| crystal | space group | case | method | remark | result |
|---|---|---|---|---|---|
| V$_5$Pd intermetallic | Cmmm, no. 65 | at 1.5 GPa | r²SCAN+SOC | - | average DOS within approximately ±0.2 eV of the Fermi level 0.849 states/eV per atom |
| Y3PTe2 | P-3m1 | - | LDA | - | average DOS within approximately ±0.2 eV of the Fermi level 0.477 states/eV per atom |
| silver fluoride AgF | P6$_3$/mmc, no. 194 | - | PBEsol+D3(BJ) | doubtful: it relaxed to a cell whose proportions differ from the given one's by over 8% | average DOS within approximately ±0.2 eV of the Fermi level 0.290 states/eV per atom; mean Fermi speed 1.447 10⁵ m/s |
| HfNi$_4$ intermetallic | I4/m, no. 87 | - | r2SCAN | - | average DOS within approximately ±0.2 eV of the Fermi level 1.069 states/eV per atom |
| Pb4CGe3 | P-4m2 | -1.5% biaxial strain in the (001) plane | PBEsol | - | average DOS within approximately ±0.2 eV of the Fermi level 0.241 states/eV per atom; elastic strain energy 2.175 meV per atom; average in-plane normal stress (+ tensile, − compressive) -0.867 GPa |
| Y$_2$CuAl intermetallic | Fm$\bar{3}$m, no. 225 | - | r2SCAN | - | average DOS within approximately ±0.2 eV of the Fermi level 0.660 states/eV per atom; mean Fermi speed 3.220 10⁵ m/s |
| SnSi$_4$C | Imm2, no. 44 | at 4 GPa | r2SCAN | - | average DOS within approximately ±0.2 eV of the Fermi level 0.136 states/eV per atom |
| rhodium silver antimonide Rh$_3$Ag$_2$Sb | P$\bar{3}$m1, no. 164 | (0001) biaxial strain, ε = -2.4% | optB86b-vdW | - | average DOS within approximately ±0.2 eV of the Fermi level 0.845 states/eV per atom |
| Cd$_3$Ir$_2$Ag intermetallic | P4/mmm, no. 123 | - | r2SCAN | - | average DOS within approximately ±0.2 eV of the Fermi level 0.328 states/eV per atom |
| TaCo$_2$In intermetallic | Fm$\bar{3}$m, no. 225 | - | PBEsol+SOC | - | average DOS within approximately ±0.2 eV of the Fermi level 0.409 states/eV per atom; maximum local spin moment 1.023 Bohr magnetons; largest orbital moment magnitude on any atom 0.066 Bohr magnetons |
| Au3Si | Cmmm | - | HSE06 | - | average DOS within approximately ±0.2 eV of the Fermi level 0.349 states/eV per atom; mean Fermi speed 8.893 10⁵ m/s |
| TiNbMoRu intermetallic | F$\bar{4}$3m, no. 216 | - | SCAN | - | average DOS within approximately ±0.2 eV of the Fermi level 0.756 states/eV per atom; mean Fermi speed 4.266 10⁵ m/s |